Relaxed structures from a DFT study of the gas-phase protolysis Ta(NH2)2F3 + NH3 → Ta(NH2)3F2 + HF

They can include metastable forms and fragments. Learned potentials proposed many of the starting structures.

A free molecule (3 F, 4 H, 2 N and 1 Ta atoms, singlet), relaxed in ωB97X-D3(BJ):
10
pbc="F F F"
Ta -0.27 -0.48 0.11
F -0.713 -0.537 -1.725
F -1.174 -2.091 0.479
F 0.269 -0.253 1.906
N -1.217 1.246 0.232
H -1.223 1.826 1.058
H -1.659 1.7 -0.555
N 1.634 -0.502 -0.402
H 2.393 -0.39 0.255
H 1.959 -0.52 -1.358

A free molecule (2 F, 6 H, 3 N and 1 Ta atoms, singlet), relaxed in ωB97X-D3(BJ):
12
pbc="F F F"
Ta 0 0 0
F 1.098 1.476 0.438
F -1.099 -1.475 -0.438
N -0.927 1.095 -1.378
H -1.68 0.758 -1.961
H -0.704 2.059 -1.581
N 1.615 -1.054 -0.489
H 2.561 -0.705 -0.432
H 1.592 -2.006 -0.825
N -0.688 -0.041 1.867
H -0.396 0.595 2.594
H -1.373 -0.701 2.205

The reactants' complex (3 F, 7 H, 3 N and 1 Ta atoms, singlet), relaxed in ωB97X-D3(BJ):
14
pbc="F F F"
Ta -0.227 0.355 -0.009
F -0.19 1.599 1.472
F -1.407 -0.834 0.913
F 1.466 0.958 -0.662
N -1.485 1.551 -0.943
H -1.888 1.391 -1.854
H -1.805 2.422 -0.543
N -0.093 -1.079 -1.391
H -0.684 -1.898 -1.429
H 0.592 -1.099 -2.135
N 1.266 -0.732 1.472
H 2.175 -0.877 1.044
H 0.897 -1.624 1.783
H 1.383 -0.13 2.282
